Calculated properties

Sc3Ag2Zn in P4/mmm by HSE06 → minimum optical phonon frequency ω_min at the Γ point (imaginary modes negative) 81.95 cm^-1
strontium rhodium aluminum silicide (SrRhAl4Si2) in P4/mmm, no. 123 by rev-vdW-DF2 → computed electronic band gap 0.00 eV
strontium copper gallium nitride (SrCuGaN) in P4/nmm, no. 129 by PET-MAD-S 1.6 (machine-learned potential) → incompressibility 82 GPa
Y-Pt-Au compound YPtAu2 in I4/mmm, no. 139 by PBEsol → computed electronic band gap 0.00 eV
In-Sn-Pb compound In2SnPb in I-4m2, no. 119, [010] axis strained uniaxially by +2% by PBEsol (remark: doubtful) → average band velocity magnitude at EF 9.796 10⁵ m/s
ZnCd2STe2 in P3m1, no. 156 by HSE06 → computed lowest direct band-gap energy E_dir 0.803 eV
lanthanum yttrium indium oxide (La3YIn4O12) in Pm, no. 6 by LDA (remark: doubtful: it includes the strain energy of another functional's geometry) → heat of formation -2.77 eV/atom
tantalum niobium vanadium oxide (TaNbV2O10) in Amm2, no. 38 by PBEsol → direction-averaged hole mass mh (harmonic mean) 1.756 m_0
Y-Fe-Zn compound Y3Fe2Zn in P4/mmm, no. 123 by TASK → computed electronic band gap 0.00 eV
2H-NbS2 in P63/mmc, no. 194 by MS-B86bl → DOS near EF (about ±0.2 eV) 0.888 states/eV per atom
cadmium zinc telluride (Cd3ZnTe4) in Amm2, no. 38, +3% strain along [100], no Poisson relaxation by PBEsol → E(ε) − E(0) 5.878 meV/atom, longitudinal stress in uniaxial tension (+) or compression (−) 1.889 GPa
mercury zinc telluride (Hg3Zn2Te5) in I-4m2, no. 119, [001] axis strained uniaxially by -2.4% by r2SCAN+D3(BJ) → atomic volume 31.8 A^3/atom